Computed values

We ran HSE06 at r²SCAN's lattice on a nearest-neighbor C_{Si}–V_{Si} pair in silicon (charge +1, C3v symmetry, local vibrational mode: the only one, 2-fold degenerate) and found that its harmonic wavenumber (64-site cell, one k-point) is 720 cm-1.